Calculated properties

HSE gives Pd2NiSi4 (C2/m) a calculated band gap of 0.00 eV.

HSE gives a neutral Br vacancy in CoTeBr (Pmmn) (24-atom cell) (remark: doubtful) a total magnetic moment per cell of 2.375 Bohr magnetons.

GGA-PBEsol gives the (110) surface of MgZr2Au3 (P4/mmm) (8.7 Å film) a DOS near EF (about ±0.2 eV) of 0.935 states/eV per atom.

BLYP predicts that the Nb2W4Mo3 (10-10) surface (P-3m1) (7.8 Å thin film) (remark: doubtful: it includes the strain energy of another functional's geometry) has a γ_surf of 2.36 J m⁻².

PET-OMat-S (machine-learned potential) gives the Hf2CoSi2 (010) surface (C2/m) (3.8 Å thin film) a γ_surf of 2.26 J m⁻².

PET-OMat-S (machine-learned potential) predicts that Ba2SrGe6 (Immm) has a lowest zone-center optical phonon frequency (negative if imaginary) of 43.11 1/cm.

GGA-PBEsol gives the antiferroelectric potassium cyanide (001) surface (15.8 Å thin film) a γ_surf of 0.32 J m⁻².

GGA-PBEsol predicts that the (110) surface of Hf2RuZn (P4/mmm) (13.6 Å film) has a γ_surf of 1.96 J m⁻².

r²SCAN predicts that the CuCd2GaS4 (010) surface (Cm) (9.7 Å thin film) has a mean nearest-neighbor separation of 2.311 Å, a height difference between the highest and lowest nuclei in the film of 8.734 Å and a separation of the closest pair of atoms of 2.197 Å.

r2SCAN+SOC gives a hafnium atom occupying a lanthanum lattice site (8-fold site) in La4CuO7 (C2/m) (25% Hf-doped) a DOS near EF (about ±0.4 eV) of 0.000 states/eV per atom.

vdW-DF3-opt2 predicts that Ti6TaMoCu4 (I4/mmm) has a V/N of 14.9 A^3/atom.

LDA gives a neutral missing carbon atom (next to 3 Mo and 1 Si) in MoSi2C3 (P63mc) (48-site supercell) a DOS near EF (about ±0.4 eV) of 0.343 states/eV per atom.

r²SCAN predicts that the NbIr2 (001) surface (I41/amd) (12.0 Å thin film) has a mean nearest-neighbor separation of 2.721 Å, a height difference between the highest and lowest nuclei in the film of 9.961 Å and a separation of the closest pair of atoms of 2.700 Å.

vdW-DF-C09 predicts that the Cd4ZnS4Se (010) surface (Imm2) (6.1 Å thin film) has an ionisation energy of 5.58 eV.

r²SCAN gives a neutral missing hydrogen atom in K4H3F (Pm-3m) (32-site supercell) a mean outward relaxation of the nearest neighbours around the defect of 0.071 Å and a largest displacement of a host atom of 0.080 Å.

r²SCAN predicts that Sr4Ag6AlGaSn8 (I-42m) has a ΔHf of -0.39 eV/atom.